Calculated properties

According to DFT-PBE, trigonal CrWSb2 [P-3m1, no. 164] has a Fermi-level density of states of 0.707 states/eV per atom, an average electron speed at the Fermi level of 2.576 10⁵ m/s, a spin polarization near EF of 60.91 % and a maximum local spin moment of 3.010 μB.
According to rev-vdW-DF2, rhombohedral ordered Pb3P0.5As1.5 [R-3m, no. 166] (remark: doubtful: the k-mesh, or the interpolation on it, may be too coarse) has a Fermi-level density of states of 0.179 states/eV per atom.